clean Pt(111) surface, O atom (bonded to 3 Pt of the surface) of the adsorbed product of the step OH* → O* + H* (earlier: OH is adsorbed alone), coverage 0.94 per nm² by PBEsol ΔSCF on r²SCAN+rVV10 geometries (remark: not checked against measurements; the program warned about the relaxation's electronic state; the product may have lower forms) → work-function-corrected O 1s binding energy shift vs. O with 2 bonded H neighbours in H2O vapour (Φ of the adsorbate-free surface added) -3.79 eV
Si(110) with an overlayer of SiO2, O atom (bonded to 2 Si at 1.61 to 1.65 Å with an angle of 152°; 3.4 Å from the defect's centre; 0.4 Å into the amorphous SiO2 from the interface) at interstitial O (charge 0; 0.7 Å into the Si from the interface) in a stack by PBEsol ΔSCF on HSE06 geometries (remark: atoms' shifts narrowly missed their lab check; one small model of the interface) → ΔE_B(O 1s) referenced to the average line position inside the a-SiO2 layer without the defect -0.93 eV, O 1s binding energy shift due to initial-state effects, relative to the line averaged over the interior of the amorphous SiO2 before the defect is introduced 0.07 eV, O 1s CLS, screening part (ref. mean line inside defect-free a-SiO2) -1.00 eV
amorphous mixed oxide of indium, gallium and zinc in the atomic proportions 1:2:1, O atom (neighbours Ga at 1.84 Å (which has 4 O), Ga at 1.85 Å (4 O), Ga at 2.03 Å (5 O); 2.85 Å from the defect) at interstitial H (charge -1; as H on metal; nearest metals Ga at 1.5 Å, Ga at 2.6 Å, Ga at 2.8 Å, Ga at 3.4 Å and Zn at 3.4 Å) by r²SCAN ΔSCF (remark: not checked against measurements; a learned potential made the glass; usually not the lowest form at this charge; includes a lasting rearrangement of the glass; without the cell's charged background, about 0.2 eV higher per unit of positive charge) → O 1s binding energy relative to the average for oxygen in the defect-free film 0.70 eV
a-HfO2 on a-Al2O3, O atom (bonded to 3 Al at 1.77 to 1.84 Å; 3.4 Å from the defect's centre; 4.7 Å into the amorphous Al2O3 from the other interface) at an O vacancy (charge +2; 5.1 Å into the amorphous Al2O3 from the interface) in a stack by PBEsol ΔSCF on HSE06 geometries (remark: atoms' shifts narrowly missed their lab check; one small model of the interface; includes a wider rearrangement of the stack) → ΔE_B(O 1s) referenced to the average line position inside the a-Al2O3 layer without the defect 1.21 eV, O 1s binding energy shift due to initial-state effects, relative to the line averaged over the interior of the amorphous Al2O3 before the defect is introduced 1.05 eV, O 1s CLS, screening part (ref. mean line inside defect-free a-Al2O3) 0.16 eV
amorphous Al2O3 on amorphous InGaZnO4, O atom (bonded to 1 S at 1.54 Å, 1 Al at 1.87 Å and 1 In at 2.43 Å; bonded to the added S; at the interface) at an O vacancy with added S (charge +6; 0.9 Å into the amorphous InGaZnO4 from the interface) in a stack by PBEsol ΔSCF on HSE06 geometries (remark: atoms' shifts narrowly missed their lab check; one small model of the interface; includes a wider rearrangement of the stack; an unsure alignment; atoms move off their sites) → core-level O 1s binding-energy shift (relative to the mean line inside the atom's own layer without the defect) 2.95 eV, initial-state part of the O 1s shift (relative to the mean line inside the atom's own layer without the defect) 3.44 eV, final-state (screening) part of the O 1s shift (relative to the mean line inside the atom's own layer without the defect) -0.49 eV
o-Hf0.5Zr0.5O2(100)/a-SiO2 heterostructure, O atom (bonded to 1 Si at 1.58 Å and 1 Hf at 2.06 Å with an angle of 98°; 5.4 Å from the defect's centre; 0.6 Å into the amorphous SiO2 from the interface) at an O vacancy with added H (charge -1; 0.3 Å into the amorphous SiO2 from the interface) in a stack by PBEsol ΔSCF on HSE06 geometries (remark: atoms' shifts narrowly missed their lab check; one small model of the interface; the alloy is an ordered stand-in; atoms move off their sites; includes this model's interface dipole) → O 1s CLS referenced to the mean line inside the orthorhombic Hf0.5Zr0.5O2 without the defect -0.32 eV, ΔE_IS(O 1s) relative to the mean line in defect-free o-Hf0.5Zr0.5O2 -1.11 eV, final-state contribution to the O 1s core-level shift relative to the average line inside defect-free orthorhombic Hf0.5Zr0.5O2 0.79 eV
a-HfO2 on a-SiO2, O atom (bonded to 1 H at 0.99 Å and 2 Hf at 2.19 Å; bonded to the added H; 6.0 Å into the amorphous HfO2 from the other interface) at interstitial H (charge +1; 5.8 Å into the amorphous HfO2 from the interface) in a stack by PBEsol ΔSCF on HSE06 geometries (remark: atoms' shifts narrowly missed their lab check; one small model of the interface) → ΔE_B(O 1s) referenced to the average line position inside the a-HfO2 layer without the defect 0.94 eV, O 1s binding energy shift due to initial-state effects, relative to the line averaged over the interior of the amorphous HfO2 before the defect is introduced 0.46 eV, O 1s CLS, screening part (ref. mean line inside defect-free a-HfO2) 0.48 eV
a-SiO2 on a-InGaZnO4, O atom (bonded to 1 Ga at 1.84 Å, 1 Zn at 2.16 Å and 2 In at 2.22 to 2.44 Å; 2.8 Å from the defect's centre; 3.8 Å into the amorphous InGaZnO4 from the interface) at interstitial O (charge -2; 3.6 Å into the amorphous InGaZnO4 from the interface) in a stack by HSE06 ΔSCF (remark: atoms' shifts narrowly missed their lab check; one small model of the interface; includes a wider rearrangement of the stack) → O 1s chemical shift relative to the same atom in the absence of the defect -0.46 eV
a-Al2O3 on a-InGaZn4O7, O atom (bonded to 3 Al at 1.77 to 1.94 Å; 4.7 Å from the defect's centre; 3.6 Å into the amorphous Al2O3 from the interface) at an O vacancy with added 2 H (charge +4; 0.1 Å into the amorphous InGaZn4O7 from the interface) in a stack by r²SCAN ΔSCF on HSE06 geometries (remark: atoms' shifts narrowly missed their lab check; one small model of the interface; includes a wider rearrangement of the stack; the passivant doesn't stay bonded at the defect) → ΔE_B(O 1s) referenced to the average line position inside the a-Al2O3 layer without the defect 0.84 eV
amorphous In-Ga mixed oxide with a molar In-to-Ga ratio of 2:1, O atom (neighbours In at 2.05 Å (which has 5 O), In at 2.09 Å (5 O), In at 2.19 Å (6 O); 2.8 Å from the defect) at interstitial H (charge -1; as H on metal; nearest metals Ga at 1.6 Å, In at 2.3 Å, In at 2.9 Å, In at 3.5 Å and In at 3.6 Å) by HSE06 ΔSCF on r²SCAN geometries (remark: not checked against measurements; a learned potential made the glass; usually not the lowest form at this charge; includes a lasting rearrangement of the glass; without the cell's charged background, about 0.2 eV higher per unit of positive charge) → O 1s binding energy relative to the average for oxygen in the defect-free film -0.70 eV
low-cristobalite SiO2 (101) facet terminated by single silanols at 4.9/nm², O atom (in C4H12NO3Si; bonded to O and Si) of the adsorbed product of the step O-SiH2(NHtBu)* + O3 → O-SiH(NHtBu)(OOOH)* (earlier: SiH2(NHtBu)2 binds at O-H and loses NHtBu as tBuNH2), coverage 0.61 per nm² by r²SCAN ΔSCF on r²SCAN+rVV10 geometries (remark: not checked against measurements; the product may have lower forms; less sure, as electrons probably drifted into a level that the hole pulls down) → ΔBE(O 1s) vs. O bonded to O in O3(g) -2.97 eV, final-state part of ΔBE(O 1s) vs. O bonded to O in O3(g) -1.64 eV
amorphous Ga-Zn mixed oxide with a molar Ga-to-Zn ratio of 1:2, O atom (neighbours Zn at 1.94 Å (which has 5 O), Ga at 1.96 Å (3 O), Zn at 2.02 Å (4 O), Zn at 2.13 Å (4 O); 2.02 Å from the defect) at an O vacancy holding one H (charge -1; as H on metal; the missing O was bonded to 1 Ga and 2 Zn; nearest metals Zn at 1.3 Å, Zn at 2.0 Å, Ga at 2.7 Å, Ga at 3.2 Å and Ga at 3.4 Å) by HSE06 ΔSCF on r²SCAN geometries (remark: not checked against measurements; a learned potential made the glass; metals trap two of the electrons, and in HSE06 such forms are almost never as stable as charge +1; without the cell's charged background, about 0.2 eV higher per unit of positive charge) → O 1s binding energy relative to the average for oxygen in the defect-free film -0.62 eV
amorphous In-Zn mixed oxide with a molar In-to-Zn ratio of 2:1, O atom (neighbours In at 2.11 Å (which has 6 O), In at 2.11 Å (4 O), In at 2.12 Å (5 O), In at 2.44 Å (6 O); 2.63 Å from the defect) at interstitial H (charge -1; as H on metal; nearest metals In at 1.8 Å, In at 1.9 Å, In at 3.0 Å, In at 3.4 Å and Zn at 3.7 Å) by LAK ΔSCF on r²SCAN geometries (remark: not checked against measurements; a learned potential made the glass; usually not the lowest form at this charge; includes a lasting rearrangement of the glass; without the cell's charged background, about 0.2 eV higher per unit of positive charge) → O 1s binding energy relative to the average for oxygen in the defect-free film 0.12 eV
Al2O3/4H-SiC(0001) interface, O atom (bonded to 4 Al at 1.84 to 2.20 Å; 4.3 Å from the defect's centre; 3.1 Å into the amorphous Al2O3 from the interface at the Si face (0001) of 4H-SiC) at an O vacancy (charge +2; 5.3 Å into the amorphous Al2O3 from the interface at the C face (000-1) of 4H-SiC) in a stack by HSE06 ΔSCF (remark: atoms' shifts narrowly missed their lab check; one small model of the interface; includes a wider rearrangement of the stack; not converged with the cell's size) → O 1s chemical shift relative to the same atom in the absence of the defect 1.60 eV
amorphous In-Ga mixed oxide with a molar In-to-Ga ratio of 1:5, O atom (neighbours Ga at 1.96 Å (which has 4 O), Ga at 1.97 Å (4 O), In at 2.18 Å (5 O), In at 2.38 Å (6 O); 2.25 Å from the defect) at an O vacancy (charge +2; the missing O was bonded to 1 In and 2 Ga; nearest metals Ga at 2.1 Å, In at 2.3 Å, Ga at 3.1 Å, Ga at 3.5 Å and In at 3.6 Å) by r²SCAN ΔSCF (remark: not checked against measurements; a learned potential made the glass; without the cell's charged background, about 0.2 eV higher per unit of positive charge) → O 1s binding energy relative to the average for oxygen in the defect-free film 1.10 eV
bare TiO2 anatase (101) surface, O atom (bonded to H and C, and to Ti of the surface; donating an H bond to O) of intact adsorbed iPrOH, coverage 0.86 per nm² by HSE06 ΔSCF on r²SCAN+rVV10 geometries (remark: not checked against measurements) → O 1s CLS relative to the O bonded to H and C in gas-phase isopropanol (iPrOH) 0.23 eV